Simulation summary

| formula | space group | case | method | remark | resonance frequency for phonon scattering [THz] |
|---|---|---|---|---|---|
| 4H-silicon carbide | P63mc | Mo_C, 4H, C(h) site, q = +2, Mo off-site in an interstitial-vacancy-like geometry | HSE06 (partly with r²SCAN force constants) + T-matrix | not checked against measurements; the defect's scattering is probably a little low; a weak resonance can come from the cell's size; from a small supercell, whose images affect the defect strongly | 3.3 |